tetragonal ordered Mg0.5Zn0.5Se in P-4m2, In_Zn center, alloy with an ordered atomic arrangement by DD-RSH-CAM -> distance from the In atom to its nearest neighbour, Se (charge +1) 2.57 Å, displacement of the In atom from the lattice site (charge +1) 0.01 Å, distance from the In atom to its nearest neighbour, Se (charge 0) 2.71 Å, displacement of the In atom from the lattice site (charge 0) 0.02 Å, distance from the In atom to its nearest neighbour, Se (charge -1) 2.82 Å, displacement of the In atom from the lattice site (charge -1) 0.73 Å